[PBE+D3] Al₃In₅P₂As₂Sb₄ (Cm): energy of mixing ΔE_mix (reference states: In₄PAsSb₂ and Al₄PAsSb₂, both in space group Pm) = 24.59 meV per atom